formula & symmetry & case & method & remark & result \\
\hline
NiCu₆ & - & (001)-cut slab, ~8 Å thick ({311} of the parent cubic lattice), outermost Cu replaced by Au & PBEsol & - & theoretical band gap 0.00 eV \\
rhombohedral NaYF₄ & #166 & O-for-F substitution (O_F) (10-fold site), with 25% oxygen & PBE & doubtful & lattice constant c 19.49 Å; mean distance from the doped site to its 10 nearest neighbours 2.610 Å; change in volume per atom 2.133 % \\